Within PBE, a Bi dopant on a Mo site (Bi_Mo) in TiNb2MoN4 (P-6m2) (1 out of 4) is found to have an electronic density of states near the Fermi level (within about 0.4 eV) of 0.539 states/eV per atom.